Calculated properties

According to r2SCAN meta-GGA, MnFePtAl₃ in I4/mmm has a magnetic moment per atom of 0.87 μB per atom.

At the DFT-LDA level, FeCo₄Si₃ in Cmmm shows a magnetic moment per atom of 0.06 μB per atom.

At the v2-sregTM level, IrNi₅CuAu in Immm (remark: doubtful) shows a magnetic moment per atom of 0.33 μB per atom.

According to WC, MnFe₄ in R3̄m has a magnetic moment per atom of 1.87 μB per atom.